Simulation summary

compound, symmetry, case, method, result
La₄Si₄O₁₃, "P-1, no. 2", -, DFT (r2SCAN), total magnetic moment per atom 0.00 Bohr magnetons per atom
Ba2TaNbO5N, P4/nmm, -, DFT (r2SCAN), theoretical density 7.73 g/cm3; energy relative to competing phases 23 meV atom⁻¹; cohesive energy (E_coh) 6.63 eV atom⁻¹; electronic DOS g(EF) 0.20 per eV per atom
K₂Zn(N₃)N, "Pbam, no. 55", -, r²SCAN+rVV10, total magnetic moment per atom 0.00 Bohr magnetons per atom
HfZrI8, P2/c, -, DFT (r2SCAN), volume 43.9 Å³/atom
Sr2As7I, P213, -, DFT (r2SCAN), shear modulus μ 8 GPa; E-modulus 22 GPa
Mg₂Zn₁₆P₆Se₉, "F222, no. 22", -, r²SCAN+rVV10, formation energy -0.60 eV atom⁻¹
KZr₂AsS₂, "P-3m1, no. 164", -, DFT (r2SCAN), theoretical density 4.52 g/cm3; energy relative to competing phases 1 meV atom⁻¹; cohesive energy (E_coh) 5.11 eV atom⁻¹; electronic DOS g(EF) 0.26 per eV per atom
OsSbSe, "P2₁/c, no. 14", -, r²SCAN+rVV10, total magnetic moment per atom 0.00 Bohr magnetons per atom
Ca2AsI, R-3m, -, DFT (r2SCAN), computed smallest direct gap 2.19 eV
Zn₄B₆O₁₃, "I-43m, no. 217", -, r²SCAN+rVV10, formation energy -2.35 eV atom⁻¹
Mo₅PtGe₂ (112), "I4/mcm, no. 140", -, DFT (r2SCAN), work function φ 4.29 eV
Zn2TeSe, R3m, -, r²SCAN+rVV10, total magnetic moment per atom 0.00 Bohr magnetons per atom
Nb5Bi4, I4/m, -, DFT (r2SCAN), B0 83 GPa
W₃AlSi, "P4/nmm, no. 129", -, DFT (r2SCAN), computed energy gap 0.00 eV
AgVMoTeO₈, "P2/c, no. 13", -, DFT (r2SCAN), B0 45 GPa
Pt2Cd5, Ibam, "(121) surface, slab: large", DFT (r2SCAN), hydrogen adsorption energy calculated with the r²SCAN functional -0.34 eV; ΔE_ads(CO) at the r²SCAN level -1.10 eV; E_ads(H) − E_ads(CO) (r²SCAN) 0.76 eV
Bi₇Se₁₁ (0001), "R-3m, no. 166", -, optB88-vdW, surface energy σ 0.18 J/m2
LiVMo₂S₆, "P6₃/mcm, no. 193", -, DFT (r2SCAN), volume 17.7 Å³/atom
Cs3LaF6, Ia-3, -, r²SCAN+rVV10, shear modulus μ 6 GPa; E-modulus 18 GPa
LiMgFe₄As₄, "P4mm, no. 99", -, DFT (r2SCAN), theoretical density 5.15 g/cm3; energy relative to competing phases 121 meV atom⁻¹; cohesive energy (E_coh) 3.55 eV atom⁻¹; electronic DOS g(EF) 0.36 per eV per atom
cadmium indium selenide (CdIn₂Se₄), "R-3m, no. 166", -, HSE06+D3, volume 27.0 Å³/atom
CdZnAsI, "Pna2₁, no. 33", -, r²SCAN+rVV10, total magnetic moment per atom 0.00 Bohr magnetons per atom
sillenite-type Bi₁₂TiO₂₀, -, point defect Hᵢ, the study of a defect in HSE06 (with r²SCAN's lattice and size correction), "defect acceptor ionization energy EA − EV calculated with HSE06 3.00 eV; depth of the deepest CTL from the closest band edge (HSE06 hybrid functional) 0.62 eV; interstitial H donor level below the CBM (HSE06) 0.62 eV; HSE06 ΔE_form(H_i, q = +1) at the top of the valence band with the chemical potential taken from H₂ gas -1.70 eV"
CsPd₃Rh₃Te₁₂ (0001), "P-31m, no. 162", slab: large, DFT (r2SCAN), ΔE_ads(OH) at the r²SCAN level 0.52 eV; ΔE_ads(OOH) at the r²SCAN level 3.64 eV; r²SCAN relative adsorption energy ΔΔE_ads(OH − OOH) -3.12 eV